Simulation summary

r2SCAN+rVV10 run on Ag(111) on Sn-ended CaSnO3(010) (orthorhombic perovskite structure) finished: equilibrium interface separation deq = 2.07 angstrom
r2SCAN+rVV10 run on Ca2SiO4(100) (Pnma) deposited on AlF3(11-20) (R-3c) finished: interface separation energy = 2.04 J/m2, shortest interfacial contact distance = 1.83 angstrom, interface dipole potential = -4.24 eV
r2SCAN+rVV10 run on rock salt-structured BaO(001)–Pt(001) interface finished: equilibrium interface separation deq = 2.54 angstrom
r2SCAN+rVV10 run on CuTe(001) (Pmmn) deposited on ZrO2(001) (P42/nmc) (remark: this method failed a lab check: work of separation) finished: interface separation energy = 0.29 J/m2
r²SCAN run on substitutional Sn on Ge or Si sites at the Ge/Si(111) interface, 0.65×10¹⁴ per cm² finished: ΔE_seg (bulk Si → interface) = -0.07 eV, ΔE_seg (bulk Ge → interface) = -0.13 eV, band alignment shift δ(E_Ge − E_Si) = 0.00 eV
r2SCAN+rVV10 run on NbRu(101) (P4/mmm) deposited on CeO2(110) (Fm-3m) finished: shortest interfacial contact distance = 2.08 angstrom, interface dipole potential = 1.18 eV
r2SCAN+rVV10 run on InGaP2(112) (P-4m2) [zincblende (110)] deposited on CdZnTe2(100) (P-4m2) [zincblende (110)] finished: interface separation energy = 0.49 J/m2, shortest interfacial contact distance = 2.30 angstrom, interface dipole potential = -0.07 eV
r2SCAN+rVV10 run on X1 oxyorthosilicate-structured La2SiO5(−101)–NiAl(110) interface (remark: this method failed its lab check) finished: work of interfacial separation per unit area = 1.27 J/m2, interfacial work of adhesion (bounded above by 2γ of the metal) = 1.27 J/m2, θc = 111 deg
HSE06 with spin–orbit coupling run on junction between In0.5Ga0.5As and GaAs0.75Sb0.25 (substrate: InP(001)) finished: electron barrier from In0.5Ga0.5As into GaAs0.75Sb0.25 = 0.240 eV, hole barrier from In0.5Ga0.5As into GaAs0.75Sb0.25 = -0.291 eV, computed bandgap of In0.5Ga0.5As = 0.652 eV, computed bandgap of GaAs0.75Sb0.25 = 0.600 eV
a dielectric-dependent hybrid with spin–orbit coupling run on junction between β-Al0.25Ga1.75O3 and β-Al0.75Ga1.25O3 (substrate: β-Al0.25Ga1.75O3(010)) (remark: this method failed a lab check: barrier for holes) finished: hole barrier from β-Al0.25Ga1.75O3 into β-Al0.75Ga1.25O3 = 0.004 eV
a dielectric-dependent hybrid with spin–orbit coupling run on junction between SrHf0.5Sn0.5O3 and PbZrO3 (substrate: SrHf0.5Sn0.5O3(001)) (remark: this method failed a lab check: barrier for electrons) finished: electron barrier from SrHf0.5Sn0.5O3 into PbZrO3 = -1.802 eV
r²SCAN run on largely disordered Ba in contact with amorphous ZrO2, with 4.5 O/nm² at the interface (remark: a learned potential made the glass) finished: vacuum WF of the gate electrode with the dielectric removed = 2.625 eV